DFT results

According to r2SCAN+SOC, holes in BaSc2Si3O10 (space group P21/m) (remark: The holes are so heavy that they may hop rather than move in bands, which the calculation assumes) has a highest power factor over relaxation time (300 K) of 6.6 ×10¹⁰ W/(m K² s), a highest power factor over relaxation time (600 K) of 8.1 ×10¹⁰ W/(m K² s) and a highest power factor over relaxation time (900 K) of 8.2 ×10¹⁰ W/(m K² s).
At the r2SCAN+SOC level, holes in chalcopyrite CaGeN2 shows a highest power factor over relaxation time (300 K) of 4.8 ×10¹⁰ W/(m K² s), a highest power factor over relaxation time (600 K) of 19 ×10¹⁰ W/(m K² s) and a highest power factor over relaxation time (900 K) of 36 ×10¹⁰ W/(m K² s).
At the r2SCAN+SOC level, electrons in LiScO2 (space group I41/amd) shows a highest power factor over relaxation time (300 K) of 7.1 ×10¹⁰ W/(m K² s), a highest power factor over relaxation time (600 K) of 24 ×10¹⁰ W/(m K² s) and a highest power factor over relaxation time (900 K) of 47 ×10¹⁰ W/(m K² s).
According to HSE06+SOC, n-type conduction in Cs2AgTaS4 (space group Fddd) has a highest power factor over relaxation time (300 K) of 7.9 ×10¹⁰ W/(m K² s), a highest power factor over relaxation time (600 K) of 12 ×10¹⁰ W/(m K² s) and a highest power factor over relaxation time (900 K) of 13 ×10¹⁰ W/(m K² s).